Calculated properties

Q: What does PBE0-D3(BJ) give for the gas-phase reaction LiMe → Li + Me (remark: not checked against measurements)?
A: The bond dissociation enthalpy at 298 K is 183.8 kJ mol⁻¹ and the ΔrS(298 K, 1 bar) is 107 J/(mol K).